* NaO₂Y (space group R3m, rhombohedral): HSE06+BSE refractive index at 589 nm including excitonic effects 1.994
* Al₂B₃N₅ (space group Imm2, orthorhombic): HSE06+BSE refractive index at 589 nm including excitonic effects 2.165
* HfO2 (space group P42/nmc), -2.4% biaxial strain in the (001) plane: HSE06+BSE refractive index at 589 nm including excitonic effects 2.246; vs experiment: unstrained HfO2 (phase not stated): refractive index 1.95 (infrared)
* chalcopyrite BeSiN2 (space group I-42d): HSE06+BSE refractive index at 589 nm including excitonic effects 2.176
* BiO₂SSc (space group P4mm, tetragonal): HSE06+BSE refractive index at 589 nm including excitonic effects 2.958
* polar orthorhombic O₂Zr, +1% biaxial strain in the (010) plane, other dimensions held: HSE06+BSE refractive index at 589 nm including excitonic effects 2.344; vs experiment: unstrained O2Zr (phase not stated): refractive index 2.05
* CaO₃Zr (space group R-3c, rhombohedral): HSE06+BSE refractive index at 589 nm including excitonic effects 2.166; vs experiment: CaO3Zr (orthorhombic perovskite, Pnma): refractive index 2.05 (at 589 nm, least principal value)
* ordered Mg₀.₇₅Zn₀.₂₅O (space group Cmmm, orthorhombic), -1% biaxial strain in the (001) plane: G0W0+BSE refractive index at 589 nm including excitonic effects 1.835
* Ba₃HfO₉Sn₂ (space group P-3m1, trigonal): HSE06+BSE refractive index at 589 nm including excitonic effects 2.149
* Cl₂Mg₂S (space group R-3m, rhombohedral): HSE06+BSE refractive index at 589 nm including excitonic effects 2.086
* O₄SiZn₂ (space group Fd-3m, cubic): HSE06+BSE refractive index at 589 nm including excitonic effects 1.869; vs experiment: O4SiZn2 (willemite, R-3): refractive index 1.69 (at 589 nm, single value)
* I₄KNaTl₂ (space group P2/m, monoclinic): HSE06+BSE refractive index at 589 nm including excitonic effects 2.427